- cubic ZrO$_2$: DFT (LDA) harmonic average of the effective mass of holes over crystal directions 0.706 m_e